{"formula": "bare NiSi(010), in the setting Pnma, whose b is the shortest axis", "case": "surface Si atom (bonded to 4 Ni and Si, and to F of the adsorbate; 0.1 Å above the adsorbate-free surface's top heavy atom) beside reacted BF3 (split into BF2 (on Si) and F (on Si)), coverage 0.89 per nm²", "xc": "r²SCAN+rVV10", "remark": "the thin slab distorts; the surface is metastable, as it has a lower form; other products may be lower", "minimum Si–Ni bond length [Å]": 2.26, "longest Si–Ni bond length [Å]": 2.44, "Si–Si bond length [Å]": 2.49, "silicon–fluorine bond distance to the adsorbate [Å]": 1.61}